compound & symmetry & system & functional & formation energy per atom [eV atom⁻¹] & measured \\
\hline
HoNbRu$_{4}$Ge$_{2}$ & I4$_{1}$/amd, no. 141 & no spin & PBE & -0.42 & - \\
pyroxene LiGe$_{2}$VO$_{6}$ & - & - & r2SCAN+U & -2.16 & - \\
Ag$_{2}$InAlTe$_{4}$ & I$\bar{4}$, no. 82 & - & r2SCAN+rVV10 & -0.36 & - \\
LiZn$_{2}$BO$_{4}$ & Pc, no. 7 & - & PBEsol & -1.95 & - \\
TiOI & Pmmn & - & r2SCAN & -2.12 & - \\
Pb$_{2}$GeCl$_{6}$ & P31m, no. 157 & - & r2SCAN+rVV10 & -1.26 & - \\
thallium hafnium bromide & P2$_{1}$/c, no. 14 & - & r2SCAN+rVV10 & -1.36 & - \\
KRuO3 & Pm-3m & - & r2SCAN & -1.36 & - \\
Cs2NaCrBr6 & P-3m1 & - & r2SCAN+rVV10 & -1.65 & - \\
K$_{5}$Na$_{7}$O$_{6}$ & P1, no. 1 & no spin & r2SCAN & -1.22 & - \\
Na2CuV2F14 & C2 & - & r2SCAN+U+rVV10 & -2.73 & - \\
sodium lutetium fluoride & P3, no. 143 & - & r2SCAN0 & -4.06 & - \\
Mn4FeRu & Cmmm & - & r2SCAN & -0.04 & - \\
chromium trioxide & P4/nmm, no. 129 & - & r2SCAN+rVV10 & -1.49 & CrO3 (Ama2): formation enthalpy -595 kJ/mol (298 K) \\
SbTe & P$\bar{3}$m1, no. 164 & - & vdW-DF-cx & -0.10 & - \\
K$_{3}$AuH$_{5}$ & I4/mcm, no. 140 & - & PBEsol & -0.18 & - \\
ThCoB$_{4}$ & I4/mmm, no. 139 & - & r2SCAN & -0.45 & - \\
Ta$_{4}$RuC$_{3}$ & P$\bar{6}$m2, no. 187 & - & r2SCAN & -0.55 & - \\
Lu$_{3}$AlO$_{6}$ & P2$_{1}$/c, no. 14 & - & PBE & -3.30 & - \\
Zr$_{2}$Nb$_{2}$Fe$_{3}$ & P6/mmm, no. 191 & - & r2SCAN & -0.04 & - \\
TaOsGa2 & Cmcm & - & r2SCAN & -0.04 & - \\
PBrCl$_{2}$ & Pnma, no. 62 & - & PBE+D3 & -0.64 & - \\
GdPd2Sn & Fm-3m & - & PBE & -0.82 & - \\
AuTaF8 & P-1 & - & r2SCAN+rVV10 & -2.52 & - \\